Computed values

r2SCAN meta-GGA run on Ba4ZnO [Cmcm] finished: ΔHf = -0.96 eV/atom
derived from the study of a defect (r2SCAN, against HSE06's band edges), and from the study of self-trapping (r2SCAN, with the carrier's self-interaction removed) run on Zn2As2O7 (zinc pyroarsenate) [C2/c] finished: ΔE for replacing h⁺ with H⁺ = -1.61 eV
r2SCAN meta-GGA run on ZrPt5Al [Cmmm], (151) face finished: surface energy γ = 1.87 J m⁻²
r2SCAN+rVV10 run on beta-KBiSe2 finished: net magnetic moment μ = 0.00 μ_B/atom
r2SCAN+U run on Ba4Mn3Po(PO4)8 [C2/m] finished: rigidity modulus = 42 GPa, modulus of elasticity = 104 GPa
r2SCAN meta-GGA run on Ba2YCu3O6 [P4/mmm] finished: mass density = 6.14 g cm⁻³, energy above the convex hull of competing phases = 88 meV atom⁻¹, cohesive energy = 5.12 eV/atom, total density of states (TDOS) at EF = 0.29 per eV per atom [lab value: Ba2YCu3O6 (tetragonal oxygen-defect perovskite, P4/mmm): density = 6.19 g/cm³ (single crystal, X-ray density from cell, single-crystal X-ray diffraction)]
r2SCAN meta-GGA run on Hf5Os8Ga5 [Cmmm] finished: bulk elastic modulus = 229 GPa
r2SCAN+rVV10 run on MoGaAl [Cmcm] finished: rigidity modulus = 111 GPa, modulus of elasticity = 272 GPa
a learned potential, on slabs that it relaxed and DFT didn't run on Ni-diopside (CaNiSi2O6) finished: area-weighted surface energy of the Wulff shape (MLIP-relaxed slabs, no DFT relaxation) = 1.25 J m⁻², area fraction of the dominant facet family in the Wulff shape (MLIP-relaxed slabs, no DFT relaxation) = 38 %, equilibrium morphology flatness from MLFF-optimised slabs without DFT re-optimisation = 1.18, Wulff shape elongation (MLIP-relaxed slabs, no DFT relaxation) = 1.08, Wulff shape sphericity (MLIP-relaxed slabs, no DFT relaxation) = 0.91
RPBE run on NaB6 [Pm-3m], (111) face, slab: large finished: RPBE-calculated nitrogen adsorption energy ΔE_N* = -1.04 eV
G₀W₀@r2SCAN run on Y2ThSiON4 [I4/mcm] finished: offset of the lowest direct bandgap above the fundamental bandgap in one-shot GW before excitonic corrections = 0.00 eV
r2SCAN+rVV10 run on Zn3SbTe2 [Imm2], (100) surface finished: surface energy γ = 0.45 J m⁻²
HSE06 hybrid DFT run on SrMgSbCl [R-3m] finished: computed E_gap = 2.09 eV
G₀W₀@r2SCAN run on BiZn7O3F13 [P21/m] finished: computed electronic energy gap Eg in the G0W0 approximation = 2.82 eV
r2SCAN+U run on ScTiO3 [R-3] finished: bulk elastic modulus = 195 GPa
r2SCAN meta-GGA run on chalcopyrite copper indium sulfide [I-42d], (102) face finished: r2SCAN-calculated energy of nondissociative adsorption of H2 = -0.06 eV
r2SCAN meta-GGA run on Pd2B [Pbcn] finished: mass density = 9.74 g cm⁻³, energy above the convex hull of competing phases = 9 meV atom⁻¹, cohesive energy = 5.06 eV/atom, total density of states (TDOS) at EF = 0.26 per eV per atom [lab value: Pd2B (orthorhombic, Pnnm): density = 9.93 g/cm³ (theoretical density from lattice)]
r2SCAN meta-GGA run on Ti7WRu6 [R-3] finished: rigidity modulus = 108 GPa, modulus of elasticity = 278 GPa
r2SCAN meta-GGA run on Ir2CuB [Cmcm] finished: mass density = 16.14 g cm⁻³, energy above the convex hull of competing phases = 25 meV atom⁻¹, cohesive energy = 6.20 eV/atom, total density of states (TDOS) at EF = 0.61 per eV per atom
optB86b-vdW run on BSF [P-3m1] finished: mass density = 2.46 g cm⁻³, energy above the convex hull of competing phases = 13 meV atom⁻¹
r2SCAN meta-GGA run on TiMoN2 [Imm2], (001) face finished: surface energy γ = 2.97 J m⁻²
a learned potential, on a structure that the potential relaxed and DFT didn't run on Na3Mo3Sb2As [P21/m] finished: V_MLIP (MLIP-relaxed geometry, not DFT-relaxed) = 25.46 Å³ per atom, MLFF formation energy E_form of the MLFF-optimised structure without DFT re-optimisation = -0.203 eV/atom, MLP-predicted formation energy with respect to competing phases for a structure relaxed by the MLP only, without DFT = 129 meV atom⁻¹
r2SCAN+rVV10 run on Cs2HfO3 [Pnma], (100) face finished: surface energy γ = 0.34 J m⁻²
r2SCAN meta-GGA run on SrHf2TiN4 [R-3m] finished: atomic volume = 12.3 Å³ per atom
r2SCAN meta-GGA run on K3ZnH5 [I4/mcm], (100) face finished: valence band maximum below the vacuum level = 3.80 eV
r2SCAN meta-GGA run on W25Re3GeAs [P4mm] finished: bulk elastic modulus = 259 GPa
r2SCAN+rVV10 run on CsNO3 (cesium nitrate) [Pnma], (111) face (remark: perhaps lowered by a distortion) finished: surface energy γ = 0.35 J m⁻²
r2SCAN meta-GGA run on Ti3Ir2O10 [Pmma] finished: net magnetic moment μ = 0.00 μ_B/atom
r2SCAN meta-GGA run on Nb7Co6Au6Hg2Sn7 [Amm2] finished: net magnetic moment μ = 0.00 μ_B/atom
r2SCAN meta-GGA run on MnFeAs [F-43m] finished: ΔHf = -0.08 eV/atom
DFT (PBEsol) run on LaHf6N9 [P-31m] finished: rigidity modulus = 83 GPa, modulus of elasticity = 212 GPa
r2SCAN meta-GGA run on LaIrSi [P213], spin-unpolarized finished: mass density = 9.05 g cm⁻³, cohesive energy = 6.34 eV/atom, total density of states (TDOS) at EF = 0.30 per eV per atom